DFT results

anatase TiO2 with 2 Sc for Ti and 1 W for Ti in 16 formula units, lowest arrangement found, stress-free by r2SCAN+rVV10 (remark: this method missed its lab check; the rutile cell can't hold a distortion that may lower it; these methods wrongly put other TiO2 phases below rutile) => relative energy (rutile = 0) 7.4 meV per formula unit
α-cristobalite SiO2(101) with 4.9 single silanols per nm², band of the O-H stretch of weakly hydrogen-bonded OH bonded to Si (the higher in wavenumber of 2 such; one mode per cell) at the reacting site before the step O-Hf(C5H5)2Cl* + H2O → O-Hf(C5H5)2(OH)* + HCl (earlier: HfCp2Cl2 binds at O-H and loses Cl as HCl), 1.6 nm² cell by rev-vdW-DF2 (remark: not checked against measurements) => infrared intensity per cell for polarization perpendicular to the surface 5.8 km/mol